DFT results

1. Li2FCl (space group P3m1), (11-20) face, film thickness 14.2 Å: RPBE (remark: doubtful: it includes the strain energy of another functional's geometry) surface energy per unit area -0.1 J/m²
2. SnGeSi8C10 (space group Pm): GFN1-xTB (tight binding) (remark: doubtful) electron band mass 0.63 m₀
3. CdZn2Se3 (space group P3m1): DFT-LDA enthalpy of formation -0.6 eV per atom
4. 4H-tin(IV) sulfide, 2D sheet, number of layers: 1: PBE+D3(BJ) ionization potential (IP) 6.8 eV; vs experimental value: SnS2 (P-3m1): ionisation energy = 6.44 eV (single crystal, 300 K, slight surface contamination, possible band bending, XPS)